Simulation summary

DFT-LDA predicts that AgIn5 (010) (#65) (film thickness 19.6 Å) (remark: doubtful: it includes the strain energy of another functional's geometry) has a γ_surf of 0.4 J/m².